First-principles data

LDA (VWN) gives mitrofanovite Pt3Te4 a near-Fermi-level density of states (DOS, window half-width ≈ 0.2 eV) of 0.335 states/eV per atom. r²SCAN gives hexagonal SiSn in P63/mmc a near-Fermi-level density of states (DOS, window half-width ≈ 0.2 eV) of 0.481 states/eV per atom, an average electron speed at the Fermi level of 10.87 10⁵ m/s and a total-energy difference E − E_I-4m2 of 25.27 meV/atom. SCAN predicts that orthorhombic Cu3SiTe in Pmmm has a near-Fermi-level density of states (DOS, window half-width ≈ 0.2 eV) of 0.454 states/eV per atom. r²SCAN gives cubic BaTaO3 in Pm-3m (-1% biaxial strain in the (001) plane) a near-Fermi-level density of states (DOS, window half-width ≈ 0.2 eV) of 0.226 states/eV per atom. GGA-PBEsol gives hexagonal Pt2Si3 in P63/mmc a near-Fermi-level density of states (DOS, window half-width ≈ 0.2 eV) of 0.290 states/eV per atom. LDA predicts that trigonal TaVS2Se2 in P3m1 (on the lattice of TaReS2Se2) has a near-Fermi-level density of states (DOS, window half-width ≈ 0.2 eV) of 0.698 states/eV per atom, a degree of spin polarisation around EF of -21.04 % and a largest on-site spin moment of 0.740 Bohr magnetons. GGA-PBEsol gives cubic Mo2CoAl in F-43m (remark: doubtful) a near-Fermi-level density of states (DOS, window half-width ≈ 0.2 eV) of 0.600 states/eV per atom. GGA-PBEsol predicts that tetragonal Li2FeCoP2 in P-4m2 (remark: doubtful: the average over energy may be far from the value at the Fermi level itself, and can even change the other way) has a near-Fermi-level density of states (DOS, window half-width ≈ 0.2 eV) of 0.237 states/eV per atom.